Q: What does GAM give for YAlH6 [R-3m]?
A: The formation energy is 0.20 eV per atom.

Task: estimate the GGA-PBEsol result for ordered In0.5Al0.5P0.75As0.25 [P3m1].
Answer: formation energy -0.34 eV per atom

Q: What does GAM give for Y4Co2Pt2BC [I4/mmm]?
A: The formation energy is -0.15 eV per atom.

Q: What does AM05 give for PdAu5 [Cmmm]?
A: The formation energy is -0.04 eV per atom.